VPd3 [Pm-3m] | r2SCAN | lattice constant a: 3.876 Å | density: 10.56 g/cm³ | mean distance to the nearest neighbour: 2.741 Å | shortest distance between two atoms: 2.741 Å
ordered Cd0.5Hg0.5Se [I-42d], bismuth substituting for selenium (Bi(Se)), 1 out of 16 | r2SCAN | lattice constant a: 6.131 Å | lattice constant c: 12.61 Å | mean distance from the doped site to its 4 nearest neighbours: 2.834 Å | change in volume per atom: 1.437 %
Rh4YSi2 [P42/mnm], antimony substituting for silicon (Sb(Si)), 1 out of 8 | r2SCAN | lattice constant a: 7.650 Å | lattice constant c: 3.768 Å | mean distance from the doped site to its 6 nearest neighbours: 2.573 Å | change in volume per atom: 2.415 %
A15 AlMo3 [Pm-3n], lead substituting for molybdenum (Pb(Mo)), 1 out of 24 | r2SCAN | lattice constant a: 4.979 Å | mean distance from the doped site to its 14 nearest neighbours: 2.952 Å | change in volume per atom: 1.994 %
Cd2HgTe3 [P3m1], Zn substituting for Cd (site 4 of 4), 1 in 12 | r2SCAN | lattice constant a: 4.624 Å | lattice constant c: 22.63 Å | mean distance from the doped site to its 4 nearest neighbours: 2.682 Å | change in volume per atom: -1.122 %
Ca2MgCu3As4 [P-4m2] | r2SCAN | lattice constant a: 4.243 Å | lattice constant c: 10.37 Å
Hf4ScN5 [C2/m], phosphorus substituting for nitrogen (P(N)) (site 1 of 3), 1 out of 15 | r2SCAN | lattice constant a: 5.596 Å | lattice constant b: 3.230 Å | lattice constant c: 13.35 Å | mean distance from the doped site to its 6 nearest neighbours: 2.445 Å | change in volume per atom: 3.590 %
Pd13Si2 [P-1], Bi substituting for Si, 1 in 4 | r2SCAN | lattice constant a: 5.538 Å | lattice constant b: 6.650 Å | lattice constant c: 7.002 Å | mean distance from the doped site to its 7 nearest neighbours: 2.744 Å | change in volume per atom: 3.256 %